When a neutral Nb vacancy (site 4 of 6) in TaNb6C3N4 (Cm) (42-atom cell) is calculated with DFT-r2SCAN, the density of electronic states g(E) within roughly 0.4 eV on either side of the Fermi level is 0.377 states/eV per atom.